First-principles data

Compound; Symmetry; Functional; Remark; Result
K₂NaSbO₄; I4̄; MGGAC; doubtful; hole mass (harmonic mean over directions) 8.949 m_e
AuPS₂; Cm; MGGAC; -; hole mass (harmonic mean over directions) 0.885 m_e
SrCaTi2N4; P4mm; DFT-PBEsol; -; "hole mass (harmonic mean over directions) 0.345 m_e; shear modulus (Hill average) 36.86 GPa; Young's modulus (Hill average) 101.5 GPa; elastic constant C11 182.1 GPa; elastic constant C12 175.9 GPa"
Ag₂PbCl₄; C2/m; DFT-PBEsol; -; "hole mass (harmonic mean over directions) 1.451 m_e; shear modulus (Hill average) 6.33 GPa; Young's modulus (Hill average) 17.46 GPa; Poisson's ratio (Hill average) 0.379; longitudinal speed of sound in a polycrystal 2.543 km/s"
CdGeTeO₆; P312; DFT-PBEsol; doubtful; hole mass (harmonic mean over directions) 1.206 m_e
PbBi₂S₄; R3̄m; GAM; -; hole mass (harmonic mean over directions) 0.720 m_e
BeHgZnSe₃; Imm2; DFT-r2SCAN; -; hole mass (harmonic mean over directions) 0.254 m_e
TaPtGa; F-43m; DFT (LDA); -; "hole mass (harmonic mean over directions) 0.233 m_e; shear modulus (Hill average) 78.42 GPa; Young's modulus (Hill average) 208.6 GPa; elastic constant C11 275.1 GPa; elastic constant C12 169.6 GPa"
In2Al5P3Sb4; R3m; DFT-r2SCAN; doubtful: the gap is so narrow that the bands may be inverted; hole mass (harmonic mean over directions) 0.217 m_e
Sr2Mn2OS2F2; I4/mmm; HISS; doubtful; hole mass (harmonic mean over directions) 1.700 m_e
Rb2AuAgTe2; C2/m; DFT-r2SCAN; -; hole mass (harmonic mean over directions) 0.836 m_e
YGa2AlAs4; I-42m; DFT-HSE06; doubtful; hole mass (harmonic mean over directions) 0.527 m_e
Cd₆S₅Se; R3m; DFT-PBEsol; -; "hole mass (harmonic mean over directions) 0.332 m_e; shear modulus (Hill average) 17.14 GPa; Young's modulus (Hill average) 46.93 GPa; elastic constant C11 84.54 GPa; elastic constant C12 50.76 GPa"
AgPN₂; I4̄2d; GAM; -; "hole mass (harmonic mean over directions) 1.232 m_e; shear modulus (Hill average) 87.03 GPa; Young's modulus (Hill average) 222.9 GPa; elastic constant C11 287.8 GPa; elastic constant C12 78.70 GPa"
SnSi₅C₆; P3m1; GFN1-xTB (tight binding); -; hole mass (harmonic mean over directions) 1.193 m_e
CsSiTe₃; P1̄; DFT-PBEsol; doubtful; hole mass (harmonic mean over directions) 0.878 m_e
NaScTe2; P-3m1; DFT (LDA); -; "hole mass (harmonic mean over directions) 0.238 m_e; shear modulus (Hill average) 23.99 GPa; Young's modulus (Hill average) 59.89 GPa; elastic constant C11 76.81 GPa; elastic constant C12 27.50 GPa"
YTl₂BiSeS₃; Pm; DFT-PBEsol; -; "hole mass (harmonic mean over directions) 0.352 m_e; shear modulus (Hill average) 25.35 GPa; Young's modulus (Hill average) 64.55 GPa; highest zone-centre vibration of the computed cell 245.0 cm⁻¹; energy of mixing from YTl2BiS4 and YTl2BiSe4 in the P2/m structure 6.962 meV/atom; Poisson's ratio (Hill average) 0.273"
Ba₃SSe₂; P3̄m1; TASK; -; hole mass (harmonic mean over directions) 0.677 m_e
Fr₂NaGaF₆; Fm3̄m; LDA+SOC; -; "hole mass (harmonic mean over directions) 1.725 m_e; shear modulus (Hill average) 19.10 GPa; Young's modulus (Hill average) 50.79 GPa; elastic constant C11 64.36 GPa; elastic constant C12 42.32 GPa"
LiGeNO; Pmmn; DFT-HSE06; doubtful; hole mass (harmonic mean over directions) 0.732 m_e
Cr4SeS7; Cm; rVV10; doubtful: the gap is so narrow that the bands may be inverted; hole mass (harmonic mean over directions) 1.780 m_e
Fr₂AsP₂; Fmmm; DFT-r2SCAN; -; hole mass (harmonic mean over directions) 0.792 m_e
CAsO₃; R3̄m; DFT (LDA); -; hole mass (harmonic mean over directions) 0.616 m_e
Li₃H₃P₂; Pm; DFT-PBEsol; -; hole mass (harmonic mean over directions) 0.598 m_e
CsRb₄I₄Cl; Immm; DFT-PBEsol; -; "hole mass (harmonic mean over directions) 1.215 m_e; shear modulus (Hill average) 5.50 GPa; Young's modulus (Hill average) 14.16 GPa; highest zone-centre vibration of the computed cell 103.3 cm⁻¹; energy of mixing from CsRb4I5 and CsRb4Cl5 in the Immm structure 11.95 meV/atom; Poisson's ratio (Hill average) 0.288"
InGaS₂; Pmn2₁; DFT (LDA); -; "hole mass (harmonic mean over directions) 0.369 m_e; shear modulus (Hill average) 28.12 GPa; Young's modulus (Hill average) 69.38 GPa; highest zone-centre vibration of the computed cell 367.8 cm⁻¹; energy of mixing from InS and GaS in the Pnnm structure 5.090 meV/atom; Poisson's ratio (Hill average) 0.233"
Mg4TeO7; R3; DFT (LDA); -; hole mass (harmonic mean over directions) 2.616 m_e
Mg₂ZnC₃N₆; C2/m; DFT-r2SCAN; -; "hole mass (harmonic mean over directions) 0.995 m_e; energy of mixing from MgCN2 and ZnCN2 in the R-3m structure 0.582 meV/atom"
Rb₂K₃LiO₂Te; Pmm2; DFT-PBEsol; doubtful; hole mass (harmonic mean over directions) 2.328 m_e
Au₂Al₂Se₃S; P1; DFT-r2SCAN; -; "hole mass (harmonic mean over directions) 0.448 m_e; highest zone-centre vibration of the computed cell 404.6 cm⁻¹; energy of mixing from AuAlS2 and AuAlSe2 in the C2/c structure 8.406 meV/atom"
Mg₂BeTe₃; Cc; WC; -; hole mass (harmonic mean over directions) 0.391 m_e